Simulation summary

With BEEF-vdW (Quantum ESPRESSO, free layers: 2, k points: 12, layers: 4), we obtain for chemisorbed oxygen on Ni/Cu(111) capped with one monolayer of Cu (-2% strain) an oxygen adsorption energy (θ = 1/4 ML) of -1.45 eV and a change in surface work function upon adsorption of 1/4 ML of 1.25 eV.
Calculations on O2 on adsorbate-free Pt(111) with the mean of r2SCAN and BEEF-vdW yield a ΔE‡(O2 dissociation) of 0.00 eV, a dissociative chemisorption energy ΔE_diss of O2 of -1.98 eV and a work function of the surface without the incoming O2 of 5.77 eV.
Calculations on a Σ13(320) GB in Rh with S_i (site 1) + Si_Rh (roomy site) + P_Rh (tight site) with r2SCAN (our DFT code, on a learned potential's structure, mesh ang: 32) yield an energy of segregation per defect of -1.15 eV and a grain-boundary energy γ_GB of -0.54 J/m².
Calculations on O on the Ru(0001) surface under +2% strain following a 14 L O2 exposure at 400 K with BEEF-vdW (VASP, hop ceiling: 0.1) yield a chemisorption energy of the last oxygen atoms added of -1.86 eV and a mean ΔE_ads per adsorbed O atom of -2.32 eV.
Calculations on substitutional In on Si site 2 (1 Ti and 4 Si neighbors) in layer 2 of the a-Ti0.50Si0.50/Si interface (sample 7) with DFT-r2SCAN yield a dopant-induced volume change of -1.20 Å³, a post-dopant-removal residual energy of 0.00064 eV and a magnitude of the residual volume change after removing the dopant of 0.12 Å³.
With HSE06 with spin–orbit coupling, we obtain for As for Si in plane 5 (site 8, with 4 Si as neighbours) at a contact of amorphous Ti0.50Si0.50 on Si, wide sample 1 an E_seg relative to the bulk of -0.32 eV and a ΔSBH for electrons of -0.433 eV.
Calculations on a Σ13(510) molybdenum grain boundary containing one vacancy at the spacious site and another at the compressed site with r2SCAN (our DFT code, on a learned potential's structure, mesh ang: 45) yield an energy of segregation per defect of -3.06 eV and a grain-boundary energy γ_GB of 2.009 J/m².
Calculations on substitutional P on Si site 3 (2 Pt and 2 Si neighbors) in layer 1 of the a-Pt0.50Si0.50/Si interface (sample 2) with HSE06 with spin–orbit coupling yield an E_seg relative to the bulk of -1.12 eV and a ΔSBH for electrons of -0.120 eV.
Calculations on a Σ5(210) Cu GB with C_i at site 1 with r2SCAN (VASP, on a learned potential's structure, cutoff ev: 450, mesh ang: 32) yield an energy of segregation per defect of -0.79 eV and a grain-boundary energy γ_GB of 0.12 J/m².
With HSE06 (VASP, on a learned potential's structure, mesh: 2), we obtain for the fluorine atom jumping along Si⁰–Si³⁺–O at a thick interface between (001) silicon and SiO2 (entry 22 of model H, 2.42 Å Si–Si bond, 142° Si–O–Si angle) an E_f (relative to the atom in c-Si) of -1.39 eV.
With DFT-HSE06, we obtain for a single Sb hop via Si⁰-Si²⁺-O (Si(001)/SiO2 interface, model B, entry #40, r(Si-Si) = 2.33 Å, θ(Si-O-Si) = 147°) an E_f (relative to the atom in c-Si) of 4.27 eV.
With r2SCAN (CP2K, on a learned potential's structure, transmission mesh ang: 130), we obtain for a (11-24) ruthenium grain boundary with carbon atoms occupying interstices 2 and 3 a specific resistance γ_R of 0.65 fΩ m².
Calculations on the insertion of Al(SiH3) into H3Si-OH with MP2 (Psi4, basis: jun-cc-pV(Q+d)Z) yield a barrier to insertion of -5.26 kJ/mol.
Calculations on oxygen on V(110) with HSE06 (VASP, free layers: 2, k points: 12, layers: 4) yield an oxygen adsorption energy (θ = 1/4 ML) of -5.45 eV and a change in surface work function upon adsorption of 1/4 ML of -0.41 eV.
Calculations on the boron impurity occupying silicon site 1 in plane 3, surrounded by 4 Si, at an amorphous Ti0.50Si0.50 contact on silicon (sample 11) with HSE06 with spin–orbit coupling yield an E_seg relative to the bulk of -0.99 eV and a ΔSBH for electrons of 0.360 eV.
With LDA (VASP, on a learned potential's structure, mesh ang: 45), we obtain for the Σ5 (310) symmetric tilt grain boundary in copper a grain-boundary energy γ_GB of 1.07 J/m².
With the mean of r2SCAN and BEEF-vdW, we obtain for chemisorbed oxygen on Ni/Co(0001) capped with one monolayer of Co (+3% strain) an oxygen adsorption energy (θ = 1/4 ML) of -2.86 eV, a change in surface work function upon adsorption of 1/4 ML of 0.48 eV and an energy of interchanging the first and second layers of the O-covered surface of 0.10 eV atom⁻¹.
Calculations on the phosphorus impurity occupying germanium site 1 in plane 3, surrounded by 4 Ge, at an amorphous Ni0.50Ge0.50 contact on germanium (sample 3) with HSE06 with spin–orbit coupling yield an E_seg relative to the bulk of -0.73 eV and a ΔSBH for electrons of -0.591 eV.
Calculations on the Σ19(331) Ir GB with V_Ir at the large-volume site with r2SCAN (VASP, on a learned potential's structure, cutoff ev: 450, mesh ang: 32) yield an energy of segregation per defect of -0.0400 eV and a grain-boundary energy γ_GB of 2.98 J/m².
Calculations on the pathway for AlBr insertion into the H3Si-GeH3 bond with CCSD(T) at the basis limit yield a barrier to insertion of 108.71 kJ/mol and a product energy relative to separated reactants of -76.79 kJ/mol.
Calculations on Co Σ5(100) twist GB + F_i (site 3) + N_Co (loose site) + B_Co (tight site) with r2SCAN (our DFT code, mesh ang: 48) yield an energy of segregation per defect of -1.32 eV.
Calculations on S hopping along Ge(for Si⁰)-Si¹⁺-O at a Si(110)/SiO2 interface, model C (entry 45: Si-Si 2.39 Å, Si-O-Si 141°) with r2SCAN (VASP, on a learned potential's structure, mesh: 4, spin orbit: False) yield an E_f (relative to the atom in c-Si) of -0.43 eV.
Calculations on the aluminum impurity occupying silicon site 1 in plane 2, surrounded by 4 Si, at an amorphous Ti0.33Si0.67 contact on silicon (sample 2) with a tunnelling model on HSE06 with spin–orbit coupling yield a log10 of the specific contact resistance in Ω cm² of -8.97.